Simulation summary

Task: estimate the rVV10 result for orthorhombic Sb<sub>4</sub>Se<sub>3</sub> in Pnma, no. 62.
Answer: lowest optical phonon at the zone centre (negative if imaginary) 18.66 cm⁻¹

Task: estimate the DFT (PBEsol) result for tetragonal VRu<sub>2</sub>Zn in P4/mmm, no. 123.
Answer: density of states within about 0.2 eV of the Fermi level 0.686 states/eV per atom and mean Fermi velocity 3.504 10⁵ m/s

Q: What does AK13 give for monoclinic ordered Ba<sub>0.5</sub>Sr<sub>0.5</sub>In<sub>2</sub>O<sub>4</sub> in Pm, no. 6?
A: The mean electronic relative permittivity is 3.605 and the long-wavelength refractive index (mean over directions) is 1.899.

Task: estimate the G0W0+BSE result for fluorite-type SrCl<sub>2</sub> (uniaxially strained by -0.8% along [110]).
Answer: binding energy of the lowest direct exciton 0.762 eV and refractive index at 589 nm with excitons 1.776
In experiments on unstrained SrCl2 (Fm-3m), the refractive index is 1.65 (at 589 nm).

Task: estimate the DFT (r2SCAN) result for orthorhombic Rh<sub>2</sub>PtCu<sub>3</sub> in Amm2, no. 38 (+6.75% shear, axes [100] and [010]).
Answer: density of states within about 0.2 eV of the Fermi level 1.065 states/eV per atom, energy relative to the unstrained cell 18.55 meV/atom and shear stress 6.849 GPa

Q: What does DFT (r2SCAN) give for orthorhombic Zr<sub>4</sub>PdAg in Cmmm, no. 65?
A: The lattice constant a is 4.592 Å, the lattice constant b is 11.73 Å, the lattice constant c is 4.602 Å, the density is 7.759 g/cm³ and the mean distance to the nearest neighbour is 2.964 Å.

Q: What does DFT (PBEsol) give for SrPdZn4 in P-6m2 (remark: without LO-TO splitting)?
A: The highest zone-center phonon is 211 cm⁻¹.

Q: What does DFT (r2SCAN) give for hexagonal MnNbAl in P6<sub>3</sub>/mmc, no. 194?
A: The magnetic moment is 0.89 μB per atom.

Task: estimate the DFT (LDA) result for trigonal WSnBaO6 in P312, no. 149.
Answer: volume 15.3 Å³ per atom

Q: What does Stillinger-Weber (force field) give for trigonal HgZn<sub>2</sub>Te<sub>3</sub> in P3m1, no. 156 (+3.6% shear, axes [1-100] and [11-20])?
A: The lowest optical phonon at the zone centre (negative if imaginary) is 36.92 cm⁻¹.

Q: What does DFT (PBEsol) give for monoclinic Y<sub>4</sub>PAsBiSb in P2/m, no. 10?
A: The bulk modulus is 74 GPa.

Task: estimate the hybrid DFT (HSE06) result for hexagonal ordered Hf<sub>0.75</sub>Zr<sub>0.25</sub>C in P-6m2, no. 187 (remark: doubtful: it includes the strain energy of another functional's geometry).
Answer: formation energy -0.82 eV per atom